r2SCAN+rVV10 predicts that Ag13 Rb4 (No. 166) has a bulk modulus of 32 GPa.